Compound; Symmetry; System; experimental value; Functional; Theoretical lowest direct bandgap [eV]
SnI2; -; two-dimensional crystal; -; DFT-HSE06; 3.107
ordered Ga0.125Al0.875N; #156; -; -; DFT-PBE; 3.364
SiGe2N4; #11; +6.75% shear strain between [001] and [010]; -; HSE06@PBE; 4.269
double perovskite Ba2ScNbO6; -; -; -; r2SCAN0; 5.233
Cd2AlNbS6; #146; -; -; HSE06@PBE; 2.131
SnCdGe2N4; Cm; on the lattice of SnZnGe2N4; -; DFT-PBEsol; 0.620
CsF; #225; on the lattice of TlF; -; DFT-HSE06; 6.889
GeO2; #20; -; GeO2 (rutile, P42/mnm): band gap = 4.68 eV; DFT-r2SCAN; 4.273
NaCl-type CaTe; -; -; -; HSEsol; 3.433
tetragonal BaTiO3; P4mm; -; smallest direct gap = 3.05 eV (298 K, optical absorption); DFT-PBEsol; 2.222
ZrTi3O8; P-4m2; +1.5% uniaxial strain along [110]; -; GW (G₀W₀@PBE); 3.774
GaAlAsSb; P3m1; -; -; DFT-r2SCAN; 0.693